Computed values

At the TASK level, V_O + N near the interface of a-SiO2 on a-InGaZnO4 (model 2) (2.3 Å into the amorphous InGaZnO4 from interface 1) (remark: one site in one model; the glass itself may hold the carrier; the defect moves or rebonds away from this site; includes a wider rearrangement of the stack; an unsure charge correction; the same calculation in HSE06 missed its lab check) shows a Fermi level above the amorphous InGaZnO4 VBM at which charge states +5 and +1 have equal formation energy of 0.88 eV.
At the DFT-HSE06 level, Si_Hf with added H near the a-HfO2/a-InGaZnO4 interface (2.6 Å into the amorphous HfO2 from interface 1) (remark: one site in one model; includes a wider rearrangement of the stack; involves a charge at which the stack's own anions bond to each other; its depth differs with its charge; this method missed its lab check) shows a Fermi level above the amorphous InGaZnO4 VBM at which charge states +3 and +1 have equal formation energy of 1.58 eV.
At the DFT-HSE06 level, an O vacancy with 2 N in place of 2 O beside it near the interface of amorphous Al2O3 on amorphous InGaZnO4 (1.2 Å into the amorphous Al2O3 from interface 1) (remark: one site in one model; a metastable level; the defect moves or rebonds away from this site; includes a wider rearrangement of the stack; an unsure charge correction; this method missed its lab check) shows a Fermi level above the amorphous InGaZnO4 VBM at which charge states +4 and +3 have equal formation energy of 1.58 eV.